Simulation summary

formula  symmetry  theory  result
orthorhombic GeTe4U  Cmc2_1, orthorhombic  r2SCAN+rVV10  occupation n_6d per U atom 2.7; occupation n_5f per U atom 2.9; occupied U 5f band centre relative to the VBM -0.59 eV; occupation n_4s per Ge atom 1.6; occupied Ge 4s band centre relative to the VBM -7.89 eV; occupation n_4p per Ge atom 2.3
ramsdellite O2Ti  -  r2SCAN meta-GGA  occupation n_3d per Ti atom 1.9; occupied Ti 3d band centre relative to the VBM -3.22 eV; occupation n_2p per O atom 4.9; occupied O 2p band centre relative to the VBM -2.39 eV